{"formula": "AgCaGe₂", "sg": "P2₁/m", "xc": "PET-OMat-S (machine-learned potential)", "remark": "without LO-TO splitting", "top zone-centre optical mode [1/cm]": 227}
{"formula": "CuAg₈", "sg": "C2/m", "xc": "SevenNet-0 (machine-learned potential)", "remark": "without LO-TO splitting", "top zone-centre optical mode [1/cm]": 174}
{"formula": "ordered Hf₀.₈Ti₀.₂Zn", "sg": "P4/mmm", "xc": "PBEsol", "remark": "without LO-TO splitting", "top zone-centre optical mode [1/cm]": 238}
{"formula": "Ta2Nb9", "sg": "C2/m", "xc": "PET-OMat-S (machine-learned potential)", "remark": "without LO-TO splitting", "top zone-centre optical mode [1/cm]": 193}